Calculated properties

Formula & Symmetry & Case & experimental value & Theory & Remark & Calculated band gap [eV] \\
\hline
MgSiO$_{3}$ & P2$_{1}$/c & - & MgSiO3 (enstatite, Pbca): band gap = 8.8 eV (300 K, normal-incidence specular reflectance) & r2SCAN+D3(BJ) & - & 5.72 \\
LiScTe$_{2}$ & P$\bar{3}$m1 & - & - & DFT-LDA & - & 0.40 \\
ZrBi & P2$_{1}$3 & - & - & mBEEF & - & 0.00 \\
FeCu$_{4}$CoAl$_{6}$ & Amm2 & - & - & PBEsol+DMFT & - & 0.00 \\
MnAlSi & P4/nmm & - & - & PBEsol+DMFT & - & 0.00 \\
SrTaNO2 & P4mm & - & SrTaNO2 (perovskite, I4/mcm): optical gap = 2.2 eV (diffuse reflectance) & HSE06 hybrid DFT & - & 2.69 \\
scheelite-type PbWO$_{4}$ & - & - & band gap = 3.9 eV (scheelite) & HSE06 hybrid DFT & - & 4.52 \\
K2TaAlO6 & P4/mmm & P4/mmm order with 33% unlike pairs & - & PBEsol+SOC & - & 0.00 \\
RuCo & Pmma & - & - & DFT-LDA & - & 0.00 \\
Sc$_{2}$GeS$_{4}$ & Fd$\bar{3}$m & on the lattice of Sc2GeSe4 & - & HSE06 hybrid DFT & - & 2.13 \\
MgCd$_{4}$Zn$_{2}$Te$_{7}$ & Imm2 & +2% uniaxial strain along [100] & - & r2SCAN meta-GGA & - & 1.37 \\
PbB$_{2}$Te$_{4}$ & I422 & - & - & RS-DDH & - & 1.05 \\
TiNb$_{2}$Ru$_{4}$Al & R$\bar{3}$m & R-3m order with 50% unlike pairs & - & SG4 & - & 0.00 \\
Gd$_{3}$Si$_{7}$ & Cmmm & - & - & HSE06 hybrid DFT & - & 0.00 \\
YPd & Cmcm & on the lattice of YCu & - & LDA (VWN) & - & 0.00 \\
SeO$_{2}$ & Pmc2$_{1}$ & at 4 GPa & - & B1WC & - & 5.23 \\
CF$_{5}$NS$_{2}$ & P$\bar{1}$ & +2% biaxial strain in the (100) plane & - & HSE06+D3 & - & 4.77 \\
Co$_{3}$BSn & Pm$\bar{3}$m & +1.5% shear strain between [001] and [110] & - & v2-sregTM & - & 0.00 \\
Cu$_{2}$GeTe$_{3}$ & Cc & - & - & GGA-PBEsol & - & 0.00 \\
AuCu$_{2}$Sn$_{4}$ & C2/m & - & - & HSE06 hybrid DFT & - & 0.00 \\
Li$_{2}$ZnBr$_{2}$I$_{2}$ & P1 & -1% uniaxial strain along [010] & - & HSE06 hybrid DFT & - & 4.54 \\
AuRhGeS$_{4}$ & Imma & - & - & LC-ωPBE & - & 5.61 \\
C$_{5}$FeO$_{5}$ & C2/c & - & - & LDA+U & - & 3.60 \\
MgBeZn$_{2}$Se$_{4}$ & C2 & - & - & PBE0 & - & 3.78 \\
C16H4Cl4N4 & P-1 & +0.5% biaxial strain in the (010) plane & - & evGW0@r2SCAN & - & 3.32 \\
CdHg3MgTe5 & R3m & at 1.5 GPa & - & PBEsol+D3(BJ) & doubtful: the gap is so narrow that the bands may be crossed or inverted & 0.14 \\
Na$_{2}$ZnSnSe$_{4}$ & I$\bar{4}$2m & at 1 GPa & - & HSE06 hybrid DFT & - & 2.47 \\
Tl$_{4}$Se$_{5}$Te & I4/m & - & - & revTPSS & - & 0.00 \\
Ir$_{5}$Pd & P4/mmm & - & - & HSE06 hybrid DFT & - & 0.00 \\
LiNiO$_{6}$I & P312 & - & - & PBEsol+U & - & 1.54 \\
Cr2PdS6 & P-31m & at 2 GPa & - & MS-B86bl & - & 0.00 \\
CaAuAs & P$\bar{6}$m2 & +2.4% uniaxial strain along [1-100] & - & r2SCAN+D3(BJ) & - & 0.00 \\